Calculated properties

We ran LC-ωPBE-D3(BJ)/SMD//B3LYP-D4 with no outer waters and a literature proton hydration energy on the ionization of neutral MoO₂(H₃SiO₄)(OH)(H₂O)₂ in water yielding the MoO₃(H₃SiO₄)⁻ anion, H⁺ and 2 H₂O (ligand, in any protonation state: silicate) (remark: the same calculation in ωB97M-V/SMD missed its lab check; the method's mean absolute error on like measurements is 4.1 log units) and found that its −log₁₀ Ka (T = 25 °C) is -2.4. We ran ωB97M-V/SMD//B3LYP-D4 with 12 explicit outer waters plus a DLPNO-CCSD(T) correction found without them on the acid dissociation [Al(C₃H₂O₄)(H₂O)₄]⁺ ⇌ [Al(C₃H₂O₄)(OH)(H₂O)₃] + H⁺ in water (ligand, in any protonation state: malonate) (remark: the same calculation in ωB97M-V/SMD missed its lab check; the method's mean absolute error on like measurements is 1.9 log units) and found that its −log₁₀ Ka (T = 25 °C) is 7.7. We ran PBE0-D3(BJ)/SMD//B3LYP-D4 with 12 explicit outer waters on the protolytic equilibrium [Ga(OH)₃(H₂O)₂] ⇌ H⁺ + [Ga(OH)₄]⁻ + H₂O in aqueous medium (remark: the same calculation in ωB97M-V/SMD missed its lab check; the method's mean absolute error on like measurements is 2.2 log units) and found that its −log₁₀ Ka (T = 25 °C) is 3.4. When the aqueous equilibrium [CoCl3(H2O)3]⁻ ⇌ [CoCl3(OH)]²⁻ + 2 H2O + H⁺ is calculated with ωB97M-V/SMD//B3LYP-D4 with 12 explicit outer waters (remark: this method missed its lab check; the method's mean absolute error on like measurements is 1.6 log units), the −log₁₀ Ka (T = 25 °C) is 7.9 and the ΔG°_rxn(25 °C) is 45.0 kJ/mol. We ran ωB97M-V/SMD//B3LYP-D4 with no outer waters and a literature proton hydration energy on the aqueous equilibrium [Fe(NH2OH)(H2O)5]³⁺ ⇌ [Fe(NH2O)(H2O)5]²⁺ + H⁺ (ligand, in any protonation state: hydroxylamine) (remark: this method missed its lab check; the method's mean absolute error on like measurements is 4.1 log units; a ligand is largely a radical, so the oxidation state is only formal) and found that its −log₁₀ Ka (T = 25 °C) is -12.1 and its ΔG°_rxn(25 °C) is -69.1 kJ/mol. We ran ωB97M-V/SMD//B3LYP-D4 with 12 explicit outer waters on the acid dissociation [Ce(HO₂)₂(H₂O)₅]⁺(aq) ⇌ [Ce(HO₂)₂(OH)(H₂O)₃](aq) + H₂O + H⁺(aq) (ligand, in any protonation state: peroxide) (remark: this method missed its lab check; the method's mean absolute error on like measurements is 1.6 log units) and found that its −log₁₀ Ka (T = 25 °C) is 13.1 and its ΔG°_rxn(25 °C) is 75.0 kJ/mol. We ran r2SCAN-D4/SMD//B3LYP-D4 with no outer waters and a literature proton hydration energy on the aqueous equilibrium [Hg(OH)2(H2O)] ⇌ [Hg(OH)3]⁻ + H⁺ (remark: the same calculation in ωB97M-V/SMD missed its lab check; the method's mean absolute error on like measurements is 4.0 log units) and found that its −log₁₀ Ka (T = 25 °C) is 20.9. We ran r2SCAN-D4/SMD//B3LYP-D4 with 12 explicit outer waters on the acid dissociation [Fe(C₂O₄)(H₂O)₄]⁺ ⇌ [Fe(C₂O₄)(OH)(H₂O)₃] + H⁺ in water (ligand, in any protonation state: oxalate) (remark: the same calculation in ωB97M-V/SMD missed its lab check; the method's mean absolute error on like measurements is 2.6 log units) and found that its −log₁₀ Ka (T = 25 °C) is -0.8. When the acid dissociation [CuO(H₂O)₄]⁺(aq) ⇌ [Cu(OH)₃(H₂O)](aq) + H₂O + H⁺(aq) is calculated with r2SCAN-D4/SMD//B3LYP-D4 with no outer waters and a literature proton hydration energy (remark: the same calculation in ωB97M-V/SMD missed its lab check; the method's mean absolute error on like measurements is 4.0 log units), the −log₁₀ Ka (T = 25 °C) is -8.1. When the aqueous equilibrium [Ni(C6H4O2)(H2O)4] ⇌ [Ni(C6H4O2)(OH)(H2O)3]⁻ + H⁺ (ligand, in any protonation state: catecholate) is calculated with LC-ωPBE-D3(BJ)/SMD//B3LYP-D4 with no outer waters and a literature proton hydration energy (remark: the same calculation in ωB97M-V/SMD missed its lab check; the method's mean absolute error on like measurements is 4.1 log units; a structure keeps a stray imaginary mode), the −log₁₀ Ka (T = 25 °C) is 16.5. We ran ωB97M-V/SMD//B3LYP-D4 with no outer waters and a literature proton hydration energy on H⁺ release from [Ti(H₂O)₆]³⁺ to form [Ti(OH)(H₂O)₅]²⁺ in aqueous solution (remark: this method missed its lab check; the method's mean absolute error on like measurements is 4.1 log units) and found that its −log₁₀ Ka (T = 25 °C) is -7.2 and its ΔG°_rxn(25 °C) is -41.3 kJ/mol. When the loss of H⁺ from the neutral complex [Pd(OH)₂(H₂O)₂] to give [Pd(OH)₃(H₂O)]⁻ in water is calculated with PBE0-D3(BJ)/SMD//B3LYP-D4 with no outer waters and a literature proton hydration energy (remark: the same calculation in ωB97M-V/SMD missed its lab check; the method's mean absolute error on like measurements is 4.1 log units), the −log₁₀ Ka (T = 25 °C) is 11.5. When [ZrF(OH)(H₂O)₆]²⁺ = [ZrF(OH)₂(H₂O)₄]⁺ + H₂O + H⁺ (aqueous) is calculated with ωB97M-V/SMD//B3LYP-D4 with no outer waters and a literature proton hydration energy (remark: this method missed its lab check; the method's mean absolute error on like measurements is 4.1 log units), the −log₁₀ Ka (T = 25 °C) is -3.1 and the ΔG°_rxn(25 °C) is -17.7 kJ/mol. We ran ωB97M-V/SMD//B3LYP-D4 with 12 explicit outer waters plus a DLPNO-CCSD(T) correction found without them on the acid dissociation [SnCl(H₂O)₃]⁺ ⇌ [SnCl(OH)(H₂O)₂] + H⁺ in water (remark: the same calculation in ωB97M-V/SMD missed its lab check; the method's mean absolute error on like measurements is 1.9 log units) and found that its −log₁₀ Ka (T = 25 °C) is 2.3. When the loss of H⁺ from the neutral complex [Hf(C₂H₃O₂)(OH)₃(H₂O)₂] to give [Hf(C₂H₃O₂)(OH)₄(H₂O)]⁻ in water (ligand, in any protonation state: acetate) is calculated with r2SCAN-D4/SMD//B3LYP-D4 with no outer waters and a literature proton hydration energy (remark: the same calculation in ωB97M-V/SMD missed its lab check; the method's mean absolute error on like measurements is 4.0 log units), the −log₁₀ Ka (T = 25 °C) is 7.5. When the protolytic equilibrium [Hf(C₂O₄)(OH)₂(H₂O)₃] ⇌ H⁺ + [Hf(C₂O₄)(OH)₃(H₂O)]⁻ + H₂O in aqueous medium (ligand, in any protonation state: oxalate) is calculated with LC-ωPBE-D3(BJ)/SMD//B3LYP-D4 with no outer waters and a literature proton hydration energy (remark: the same calculation in ωB97M-V/SMD missed its lab check; the method's mean absolute error on like measurements is 4.1 log units), the −log₁₀ Ka (T = 25 °C) is 2.6. When the acid dissociation [Ta(O₂)₂(OH)₂(H₂O)]⁻ ⇌ [Ta(O₂)₂(OH)₃]²⁻ + H⁺ in aqueous solution (ligand, in any protonation state: peroxide) is calculated with PBE0-D3(BJ)/SMD//B3LYP-D4 with no outer waters and a literature proton hydration energy (remark: the same calculation in ωB97M-V/SMD missed its lab check; the method's mean absolute error on like measurements is 4.1 log units), the −log₁₀ Ka (T = 25 °C) is 10.7. When the loss of H⁺ from the neutral complex [MnO₂(OH)₂] to give [MnO₃(OH)]⁻ in water is calculated with ωB97M-V/SMD//B3LYP-D4 with no outer waters and a literature proton hydration energy (remark: this method missed its lab check; the method's mean absolute error on like measurements is 4.1 log units), the −log₁₀ Ka (T = 25 °C) is -2.1 and the ΔG°_rxn(25 °C) is -12.1 kJ/mol. When the loss of H⁺ from the neutral complex [Cu(C₂H₄NO₂)(H₂O)] to give [Cu(C₂H₄NO₂)(OH)]⁻ in water (ligand, in any protonation state: glycinate) is calculated with ωB97M-V/C-PCM//B3LYP-D4 with no outer waters and a literature proton hydration energy (remark: the same calculation in ωB97M-V/SMD missed its lab check), the −log₁₀ Ka (T = 25 °C) is 11.6. When the aqueous equilibrium [ZrCl2(OH)2(H2O)2] ⇌ [ZrCl2(OH)3(H2O)]⁻ + H⁺ is calculated with ωB97M-V/SMD//B3LYP-D4 with 12 explicit outer waters (remark: this method missed its lab check; the method's mean absolute error on like measurements is 1.6 log units), the −log₁₀ Ka (T = 25 °C) is 3.1 and the ΔG°_rxn(25 °C) is 17.6 kJ/mol. When the deprotonation of [Ga(CH₃N₅)(OH)(H₂O)₄]²⁺ in water to give [Ga(CH₃N₅)(OH)₂(H₂O)₃]⁺ and H⁺ (ligand, in any protonation state: 5-aminotetrazolate) is calculated with r2SCAN-D4/SMD//B3LYP-D4 with 12 explicit outer waters (remark: the same calculation in ωB97M-V/SMD missed its lab check; the method's mean absolute error on like measurements is 2.6 log units), the −log₁₀ Ka (T = 25 °C) is 3.8. When the loss of H⁺ from the neutral complex [TiO(C₃H₂O₄)(H₂O)₃] to give [Ti(C₃H₂O₄)(OH)₃(H₂O)]⁻ in water (ligand, in any protonation state: malonate) is calculated with ωB97M-V/SMD//B3LYP-D4 with no outer waters and a literature proton hydration energy (remark: this method missed its lab check; the method's mean absolute error on like measurements is 4.1 log units), the −log₁₀ Ka (T = 25 °C) is -0.1 and the ΔG°_rxn(25 °C) is -0.5 kJ/mol. We ran ωB97M-V/SMD//B3LYP-D4 with 12 explicit outer waters plus a DLPNO-CCSD(T) correction found without them on the deprotonation of [Ga(H₃SiO₄)(H₂O)₅]²⁺ in water to give [Ga(H₃SiO₄)(OH)(H₂O)₄]⁺ and H⁺ (ligand, in any protonation state: silicate) (remark: the same calculation in ωB97M-V/SMD missed its lab check; the method's mean absolute error on like measurements is 1.9 log units) and found that its −log₁₀ Ka (T = 25 °C) is 3.3. When the deprotonation of [InF(H₂O)₅]²⁺ in water to give [InF(OH)(H₂O)₄]⁺ and H⁺ is calculated with r2SCAN-D4/SMD//B3LYP-D4 with 12 explicit outer waters (remark: the same calculation in ωB97M-V/SMD missed its lab check; the method's mean absolute error on like measurements is 2.6 log units), the −log₁₀ Ka (T = 25 °C) is 2.4.